Computed values

Formula, Space group, System, Method, Remark, Result
an adlayer of SiCl on Si-terminated hexagonal MoSi2(10-11), -, 1.07 nm² cell, rev-vdW-DF2, -, work function (3.7 per nm²) 5.17 eV; mean Bader charge per adsorbate (3.7 per nm²) -0.11 e; work function (4.7 per nm²) 5.15 eV; mean Bader charge per adsorbate (4.7 per nm²) -0.12 e; work function (5.6 per nm²) 5.10 eV; mean Bader charge per adsorbate (5.6 per nm²) -0.12 e
clean Ir(111) surface after uptake of 1.3 F atoms/nm², -, 0.76 nm² cell, rev-vdW-DF2//r²SCAN+rVV10, r2SCAN+rVV10 missed its lab check on level shifts, work function 6.19 eV; change in work function from the unmodified surface 0.42 eV
bare W(110) slab, -, "inhibitor layer of p-toluidine (bound by toluidine → C7H8N* + ½ H2), 1.48 nm² cell, 0.7 molecules per nm²", r²SCAN+rVV10, -, work function 3.85 eV
Os (osmium), P63/mmc, "freestanding 1.73 nm thick membrane with (0001) surface orientation, made, 8 atomic layers", PBEsol on rescaled r²SCAN geometries, this method missed its lab check on elements' work functions, work function 5.42 eV
single K atom on freestanding pristine monolayer 1H-TaS2, -, "where it lands, in a periodic sheet of 48 atoms", rev-vdW-DF2, -, work function (on the atom's side) 4.56 eV
Cl adlayer on the Mo(321) surface, -, 1.11 nm² cell, rev-vdW-DF2, "the surface itself rearranges; a forced packing, past saturation", work function (14.4 per nm²) 5.97 eV; mean Bader charge per adsorbate (14.4 per nm²) -0.49 e
adsorbate layer of (CH3)3CN on Mo5Si3(110) with Si termination, -, 1.01 nm² cell, rev-vdW-DF2, -, work function (1.0 per nm²) 4.35 eV; mean Bader charge per adsorbate (1.0 per nm²) -1.16 e; work function (2.0 per nm²) 3.94 eV; mean Bader charge per adsorbate (2.0 per nm²) -1.18 e; work function (3.0 per nm²) 3.52 eV; mean Bader charge per adsorbate (3.0 per nm²) -1.26 e
coherently strained Au on Ag(111), -, 2 monolayers, r²SCAN+rVV10, -, work function 5.30 eV; shortest distance from the first layer to substrate Ag 2.88 Å; Bader charge per atom of the first layer -0.07 e; magnitude of the top layer's Hirshfeld spin moment per atom 0.00 μB; top layer's d-band centre relative to the Fermi level -3.57 eV
layer of adsorbed CH2CHCH2 on the Si-terminated PtSi(011) slab (axes labelled so that b < a < c), -, 1.58 nm² cell, rev-vdW-DF2, "the surface itself rearranges; a forced packing, past saturation", work function (8.2 per nm²) 4.03 eV; mean Bader charge per adsorbate (8.2 per nm²) -0.51 e; work function (8.9 per nm²) 3.86 eV; mean Bader charge per adsorbate (8.9 per nm²) -0.49 e
Cu (copper), Fm-3m, "freestanding 0.72 nm thick membrane with (100) surface orientation, made, 4 atomic layers, with 7.8 F atoms/nm² adsorbed in an ordered layer on the top face", PBEsol on rescaled r²SCAN geometries, this method missed its lab check on elements' work functions, work function (mean of the top and bottom faces) 5.62 eV
CoSi2, Fm-3m, "free-standing 3.01 nm thick (110) film, 16 atomic layers", PBEsol on rescaled r²SCAN geometries, this method missed its lab check on elements' work functions, work function 4.95 eV
single Ru atom on freestanding graphene containing a C monovacancy at 2% biaxial tension, -, "where it lands, in a periodic sheet of 71 atoms", r²SCAN+rVV10, -, work function (on the atom's side) 4.03 eV
RhAl (rhodium aluminide), Pm-3m, "freestanding 3.13 nm thick membrane with (100) surface orientation, made, 21 atomic layers, both faces Al-terminated", RPBE on rescaled r²SCAN geometries, this method missed its lab check on elements' work functions, work function 3.89 eV
CHC adsorbed on Ru(10-15), -, 1.35 nm² cell, rev-vdW-DF2, -, work function (0.7 per nm²) 4.79 eV; mean Bader charge per adsorbate (0.7 per nm²) -0.76 e; work function (3.0 per nm²) 4.58 eV; mean Bader charge per adsorbate (3.0 per nm²) -0.76 e; work function (4.4 per nm²) 4.44 eV; mean Bader charge per adsorbate (4.4 per nm²) -0.71 e
carbon adatom layer on the aluminum-terminated (001) surface of θ-CuAl2, -, 1.46 nm² cell, rev-vdW-DF2, the surface itself rearranges; at best metastable in rev-vdW-DF2, work function (12.3 per nm²) 4.55 eV; mean Bader charge per adsorbate (12.3 per nm²) -2.47 e
adlayer of atomic Si on Si-terminated C49-TiSi2(021) (axes a < c < b), -, 1.36 nm² cell, rev-vdW-DF2, lies above a mixture of thinner and denser layers in rev-vdW-DF2, work function (5.9 per nm²) 4.96 eV; mean Bader charge per adsorbate (5.9 per nm²) -0.02 e; work function (7.4 per nm²) 4.96 eV; mean Bader charge per adsorbate (7.4 per nm²) -0.06 e; work function (9.6 per nm²) 4.77 eV; mean Bader charge per adsorbate (9.6 per nm²) -0.07 e
clean Ni(111) surface after uptake of 1.6 Cl atoms/nm², -, 0.62 nm² cell, RPBE//r²SCAN+rVV10, r2SCAN+rVV10 missed its lab check on level shifts, work function 4.90 eV; change in work function from the unmodified surface -0.02 eV
overlayer of NO species on the ScSi(010) slab terminated by both Sc and Si atoms (bulk axes c < a < b), -, 1.16 nm² cell, rev-vdW-DF2, at best metastable in rev-vdW-DF2, work function (0.9 per nm²) 3.21 eV; mean Bader charge per adsorbate (0.9 per nm²) -2.16 e
CHC adsorbed on Al/Sc-terminated Al3Sc(111), -, 1.16 nm² cell, rev-vdW-DF2, "the surface itself rearranges; at best metastable in rev-vdW-DF2; lies above a mixture of thinner and denser layers in rev-vdW-DF2; may be far too high, as forms that rebuild the surface were set aside", work function (7.7 per nm²) 3.88 eV
pseudomorphic V on Ni(100), -, 1 monolayer, r²SCAN+rVV10, -, work function 5.24 eV; shortest distance from the first layer to substrate Ni 2.53 Å; Bader charge per atom of the first layer 0.38 e; magnitude of the top layer's Hirshfeld spin moment per atom 0.02 μB; top layer's d-band centre relative to the Fermi level 0.52 eV
Al (aluminum), Fm-3m, "suspended 0.46 nm diameter [110]-oriented nanowire, 3 atoms per repeat", r²SCAN, this method missed its lab check on elements' work functions, work function 4.55 eV
NiAl (nickel monoaluminide), Pm-3m, "suspended 0.94 nm diameter [110]-oriented nanowire, 24 atoms per repeat, as Al12Ni12", PBEsol on rescaled r²SCAN geometries, this method missed its lab check on elements' work functions, work function 4.38 eV
pseudomorphic Rh on Cu(110), -, 1 monolayer, r²SCAN+rVV10, -, work function 4.88 eV; shortest distance from the first layer to substrate Cu 2.55 Å; Bader charge per atom of the first layer -0.17 e; magnitude of the top layer's Hirshfeld spin moment per atom 0.79 μB; top layer's d-band centre relative to the Fermi level -1.60 eV
one Li atom on free-standing monolayer 1H-TaS2 with one S vacancy in the upper face, -, "where it lands from above, in a periodic sheet of 47 atoms", rev-vdW-DF2, -, work function (on the atom's side) 5.16 eV
layer of Ti adatoms on the (100) surface of TiN with mixed N-Ti termination, -, 1.07 nm² cell, rev-vdW-DF2, lies above a mixture of thinner and denser layers in rev-vdW-DF2; the program warned about an electronic state, work function (7.5 per nm²) 3.64 eV; mean Bader charge per adsorbate (7.5 per nm²) 0.35 e; work function (13.0 per nm²) 4.04 eV; mean Bader charge per adsorbate (13.0 per nm²) 0.30 e
Ag (silver), Fm-3m, "freestanding 0.41 nm thick membrane with (100) surface orientation, made, 2 atomic layers", r²SCAN, this method missed its lab check on elements' work functions, work function 4.44 eV
one Mg atom on free-standing monolayer 1H-TaS2 with one Ta vacancy, -, "where it lands, in a periodic sheet of 47 atoms", rev-vdW-DF2, -, work function (on the atom's side) 6.14 eV
adsorbate layer of NH on NiSi2(111) with Si termination, -, 1.15 nm² cell, rev-vdW-DF2, -, work function (0.9 per nm²) 4.59 eV; mean Bader charge per adsorbate (0.9 per nm²) -1.28 e
an adlayer of AlF on Rh(211), -, 1.07 nm² cell, rev-vdW-DF2, the surface itself rearranges, work function (16.9 per nm²) 5.20 eV; mean Bader charge per adsorbate (16.9 per nm²) 1.25 e
adsorbate layer of C2H5 on Al3Ti(110) with Al termination, -, 1.4 nm² cell, rev-vdW-DF2, "the surface itself rearranges; may be far too high, as forms that rebuild the surface were set aside", work function (8.6 per nm²) 4.08 eV
"OH adlayer on Si-terminated RhSi(011), MnP structure type, axes chosen so that b < a < c", -, 1.58 nm² cell, rev-vdW-DF2, the surface itself rearranges, work function (11.4 per nm²) 5.04 eV; mean Bader charge per adsorbate (11.4 per nm²) -0.75 e
atomic carbon adsorbed as a layer on Si/Ti-terminated Ti5Si3(0001), -, 1.44 nm² cell, rev-vdW-DF2, the program warned about an electronic state, work function (0.7 per nm²) 4.56 eV; mean Bader charge per adsorbate (0.7 per nm²) -1.90 e